DFT results

## Mg4SnN4 (P-43m)
PBE results
formation energy: -0.15 eV atom⁻¹

## CsLaTi2Se6 (P-6m2)
AM05 results
remark: doubtful: it includes the strain energy of another functional's geometry
formation energy: -1.23 eV atom⁻¹

## Ni4Ag5Sn3 (P3m1)
PBEsol results
formation energy: 0.01 eV atom⁻¹

## wurtzite gallium(III) phosphide (P63mc)
PBE results
formation energy: -0.40 eV atom⁻¹
expt.: GaP (cubic, F-43m): formation enthalpy = -102 kJ/mol, or -0.529 eV/atom